First-principles data

Si0.5Ge0.5(100) with the buckled-dimer p(2×2) reconstruction, originally bare, with an adsorbed Cl density of 9.8 atoms nm⁻², reaction Cl(g) → Cl(surface), cell area 1.23 nm² by r²SCAN+rVV10 (remark: this method missed its lab check on metals; a rebuilt layer, which a real surface needn't reach; one random arrangement of the alloy) -> mean reaction energy (from zero up to this coverage) -3.56 eV
S adsorbed on clean Ge(100)-p(2×2) with tilted dimers, 9.4 atoms/nm², reaction 1/2 S2(g) → S(surface), cell area 1.28 nm² by RPBE//r²SCAN+rVV10 (remark: r2SCAN+rVV10 missed its lab check on metals; a rebuilt layer, which a real surface needn't reach) -> mean reaction energy (from zero up to this coverage) -1.19 eV, mean reaction energy (from 6.2 per nm² up to this coverage) -0.83 eV
pristine CoSi2(111) slab with Si-Co-Si trilayer termination after I adsorption at 3.6 per nm², reaction I(g) → I(surface), cell area 1.10 nm² by rev-vdW-DF2//r²SCAN+rVV10 (remark: not checked against measurements) -> mean reaction energy (from zero up to this coverage) -2.56 eV
hydroxylated m-ZrO2 (001) surface, bridging OH density 7.5 nm⁻², following replacement of 3.7 OH nm⁻² by Cl, reaction OH(surface) + 1/2 Cl2(g) → Cl(surface) + 1/2 O2(g) + 1/2 H2(g), cell area 1.07 nm² by HSE06//r²SCAN+rVV10 (remark: not checked against measurements) -> mean reaction energy (from zero up to this coverage) 1.60 eV
initially bare Cu2O(111), after adsorbing 7.3 HCl per nm², reaction HCl(g) → HCl(surface, split or whole), 1.24 nm² cell by HSE06//r²SCAN+rVV10 (remark: not checked against measurements; a rebuilt layer, which a real surface needn't reach) -> mean reaction energy (from zero up to this coverage) -1.44 eV, mean reaction energy (from 4.8 per nm² up to this coverage) -1.09 eV
Ru(10-10) + 13.1 I/nm² (adsorbed on the bare surface), reaction HI(g) → I(surface) + 1/2 H2(g), cell area 0.92 nm² by RPBE//r²SCAN+rVV10 (remark: r2SCAN+rVV10 missed its lab check; a rebuilt layer, which a real surface needn't reach; its electronic state is in doubt; r2SCAN+rVV10's magnetism here may be an artefact) -> mean reaction energy (from zero up to this coverage) -0.56 eV
initially bare Au(100), after adsorbing 23.8 H per nm², reaction 1/2 H2(g) → H(surface), 1.34 nm² cell by RPBE//r²SCAN+rVV10 (remark: r2SCAN+rVV10 missed its lab check; a rebuilt layer, which a real surface needn't reach) -> mean reaction energy (from zero up to this coverage) 0.40 eV, mean reaction energy (from 17.8 per nm² up to this coverage) 0.56 eV
restructured form of adsorbate-free β-Si3N4(0001) with 5.3 nm⁻² substitution sites, each 2 N → 3 O, reaction 2 N(surface) + 3 H2O(g) → 3 O(surface) + 2 NH3(g), cell area 1.50 nm² by RPBE//r²SCAN+rVV10 (remark: not checked against measurements; a rebuilt layer, which a real surface needn't reach; its edge-sharing tetrahedra may be unusually reactive; the slab may be too thin) -> mean reaction energy (from 4.0 per nm² up to this coverage) -3.25 eV
α-quartz SiO2(0001) carrying 9.7 F/nm², where 0.7 O/nm² were each replaced by 2 F, reaction O(surface) + F2(g) → 2 F(surface) + 1/2 O2(g), cell area 1.44 nm² by rev-vdW-DF2//r²SCAN+rVV10 (remark: not checked against measurements) -> mean reaction energy (from zero up to this coverage) -3.64 eV
diamond(100)-(2×1), with one H on each dimer atom, after adsorbing 7.9 O per nm², reaction 1/2 O2(g) → O(surface), 1.01 nm² cell by r²SCAN+rVV10 (remark: this method missed its lab check on metals) -> mean reaction energy (from zero up to this coverage) -1.87 eV, mean reaction energy (from 2.0 per nm² up to this coverage) -1.90 eV
H/4H-SiC(11-20) at 18.6 H per nm², starting from the bare surface, reaction 1/2 H2(g) → H(surface), cell area 1.07 nm² by RPBE//r²SCAN+rVV10 (remark: r2SCAN+rVV10 missed its lab check on metals; a rebuilt layer, which a real surface needn't reach) -> mean reaction energy (from zero up to this coverage) -0.85 eV, mean reaction energy (from 14.9 per nm² up to this coverage) 0.18 eV
initially bare ZrN(100), after replacing 1.2 N per nm² by O, reaction N(surface) + H2O(g) + 1/2 H2(g) → O(surface) + NH3(g), 0.84 nm² cell by r²SCAN+rVV10 (remark: not checked against measurements) -> mean reaction energy (from zero up to this coverage) -0.38 eV
initially clean m-WO3(001) with an adsorbed HBr density of 2.8 × 10¹⁴ cm⁻², reaction HBr(g) → HBr(surface, split or whole), cell area 1.08 nm² by RPBE//r²SCAN+rVV10 (remark: not checked against measurements) -> mean reaction energy (from zero up to this coverage) 0.02 eV, mean reaction energy (from 1.8 per nm² up to this coverage) 0.02 eV
initially bare Ag(111), after adsorbing 10.4 N per nm², reaction 1/2 N2(g) → N(surface), 0.86 nm² cell by rev-vdW-DF2//r²SCAN+rVV10 (remark: r2SCAN+rVV10 missed its lab check; a rebuilt layer, which a real surface needn't reach) -> mean reaction energy (from zero up to this coverage) 2.54 eV, mean reaction energy (from 7.0 per nm² up to this coverage) 2.65 eV
α-Al2O3(1-102) (initially bare) after replacement of 6.6 O/nm² with 2 Br per O, reaction O(surface) + 2 HBr(g) → 2 Br(surface) + H2O(g), cell area 1.22 nm² by RPBE//r²SCAN+rVV10 (remark: not checked against measurements; a rebuilt layer, which a real surface needn't reach) -> mean reaction energy (from zero up to this coverage) -0.31 eV, mean reaction energy (from 4.1 per nm² up to this coverage) 0.05 eV
initially bare Nb(110), after adsorbing 6.5 F per nm², reaction HF(g) → F(surface) + 1/2 H2(g), 0.92 nm² cell by RPBE//r²SCAN+rVV10 (remark: r2SCAN+rVV10 missed its lab check) -> mean reaction energy (from zero up to this coverage) -1.70 eV